Calculated properties

| Crystal | Symmetry | Case | Functional | Remark | Result |
|---|---|---|---|---|---|
| Ti4SiN3 | P6_3/mmc | at 600 kelvin | r2SCAN | metallic, and in good metals electrons carry most of the heat; by r2SCAN, their part is 20 W/(m K) at 300 K; the lattice part leaves out scattering by electrons, so may be too high | lattice thermal conductivity (a) 7.4 W/(m K); lattice thermal conductivity (b) 7.4 W/(m K); lattice thermal conductivity (c) 6.2 W/(m K) |
| Cu2Al2TeSe3 | C2 | at 300 kelvin | r2SCAN | - | lattice thermal conductivity 5.7 W/(m K); isotopically pure lattice thermal conductivity 5.7 W/(m K); lattice thermal conductivity in 100 nm grains 2.4 W/(m K); lattice thermal diffusivity 3.4 mm²/s; isochoric heat capacity 1.67 MJ/(m³ K); heat capacity weighted anharmonic linewidth percent of frequency 1.8 |
| gallium aluminum fluoride GaAlF6 | R-3 | at 300 kelvin | r2SCAN | - | lattice thermal conductivity (a) 11 W/(m K); lattice thermal conductivity (b) 11 W/(m K); lattice thermal conductivity (c) 15 W/(m K) |
| CuZnGaSe3 | Cm | at 600 K | r2SCAN | - | lattice thermal conductivity 3.6 W/(m K); isotopically pure lattice thermal conductivity 3.6 W/(m K); lattice thermal conductivity in 100 nm grains 2.1 W/(m K); lattice thermal diffusivity 1.9 mm²/s; isochoric heat capacity 1.84 MJ/(m³ K); heat capacity weighted anharmonic linewidth percent of frequency 4.5 |
| scheelite ZrGeO4 | - | at 300 kelvin | r2SCAN | - | lattice thermal conductivity 13 W/(m K); isotopically pure lattice thermal conductivity 14 W/(m K); lattice thermal conductivity in 100 nm grains 8.8 W/(m K); lattice thermal diffusivity 4.7 mm²/s; isochoric heat capacity 2.83 MJ/(m³ K); heat capacity weighted anharmonic linewidth percent of frequency 1.1 |
| Ba3MgRu2O9 | P-3m1 | at 300 K | r2SCAN | - | lattice thermal conductivity (a) 6.8 W/(m K); lattice thermal conductivity (b) 6.8 W/(m K); lattice thermal conductivity (c) 6.4 W/(m K) |
| ZnGeO3 | C2/c | at 300 kelvin | r2SCAN | - | lattice thermal conductivity (a) 3.8 W/(m K); lattice thermal conductivity (b) 3.5 W/(m K); lattice thermal conductivity (c) 5.0 W/(m K) |
| barium platinum ruthenium oxide BaPtRuO6 | P312 | at 300 kelvin | r2SCAN | metallic, and in good metals electrons carry most of the heat; the lattice part leaves out scattering by electrons, so may be too high | lattice thermal conductivity (a) 6.1 W/(m K); lattice thermal conductivity (b) 6.1 W/(m K); lattice thermal conductivity (c) 2.6 W/(m K) |
| Mg2SiO4 | P-3m1 | at 600 kelvin | r2SCAN | - | lattice thermal conductivity 4.8 W/(m K); isotopically pure lattice thermal conductivity 4.8 W/(m K); lattice thermal conductivity in 100 nm grains 4.2 W/(m K); lattice thermal diffusivity 1.4 mm²/s; isochoric heat capacity 3.52 MJ/(m³ K); heat capacity weighted anharmonic linewidth percent of frequency 3.1 |
| zirconium telluride ZrTe5 | Cmcm | at 600 kelvin | r2SCAN+rVV10 | - | lattice thermal conductivity (a) 1.8 W/(m K); lattice thermal conductivity (b) 0.34 W/(m K); lattice thermal conductivity (c) 0.91 W/(m K) |
| ZnSnP2O7 | P-1 | at 300 kelvin | r2SCAN | - | lattice thermal conductivity (a) 1.3 W/(m K); lattice thermal conductivity (b) 1.9 W/(m K); lattice thermal conductivity (c) 1.2 W/(m K) |
| olivine-type NaLuSiO4 | - | at 300 kelvin | r2SCAN | - | lattice thermal conductivity 6.0 W/(m K); isotopically pure lattice thermal conductivity 6.1 W/(m K); lattice thermal conductivity in 100 nm grains 3.8 W/(m K); lattice thermal diffusivity 2.5 mm²/s; isochoric heat capacity 2.37 MJ/(m³ K); heat capacity weighted anharmonic linewidth percent of frequency 1.5 |